With vdW-DF2, we obtain for rhombohedral Br₆CsOs in R-3m, No. 166 a largest spin moment on one atom of 1.949 μB.